{"formula": "tetragonal CuBS2", "sg": "I-42d", "case": "titanium substitutional on copper, x_Ti = 10%", "xc": "PBEsol+DMFT", "largest lasting moment of a d shell in the paramagnet [μB]": 2.468, "largest instantaneous moment of a d shell [μB]": 2.662}
{"formula": "trigonal NaPdO6I", "sg": "P312", "xc": "MACE-MPA-0 (machine-learned potential)", "shear modulus (Hill average) [GPa]": 27.50, "Young's modulus (Hill average) [GPa]": 68.49, "elastic constant C11 [GPa]": 156.4, "elastic constant C12 [GPa]": 56.67, "elastic constant C13 [GPa]": 16.00, "elastic constant C33 [GPa]": 34.40}
{"formula": "BaSr", "case": "film with its surfaces parallel to the (001) planes, roughly 10 angstroms thick", "xc": "DFT-PBEsol", "lattice constant a [Å]": 9.540, "mean distance to the nearest neighbour [Å]": 4.118, "height between the outermost atoms [Å]": 7.337}
{"formula": "orthorhombic Sn3ZnO4", "sg": "Amm2", "case": "antimony substitutional on zinc (site 1 of 2), 1/4 substitution", "xc": "HSE06+D3(BJ)", "computed widest gap near the Fermi level [eV]": 0.723, "computed gap between filled and empty levels [eV]": 0.000}
{"formula": "hexagonal V2CrB6", "sg": "P6/mmm", "case": "tantalum substitutional on vanadium, 1/12 substitution", "xc": "SevenNet-l3i5 (machine-learned potential)", "substitution energy [eV]": 0.47}
{"formula": "monoclinic GaAl2In2BP6", "sg": "Cm", "xc": "DFT-HSE06", "density [g/cm³]": 3.751, "mean distance to the nearest neighbour [Å]": 2.263, "lattice constant a [Å]": 20.17, "lattice constant b [Å]": 3.813, "lattice constant c [Å]": 6.329, "β of the conventional cell [°]": 90.10}
{"formula": "Nb2CP MAX phase", "case": "(11-20) face, 6.5 Å thick layer", "xc": "DFT-r2SCAN", "work function [eV]": 4.16}
{"formula": "monoclinic SnTe5", "sg": "P2/m", "case": "(100) face, 5.5 Å thick layer", "xc": "r2SCAN+D3(BJ)-ATM", "electron affinity [eV]": 5.51}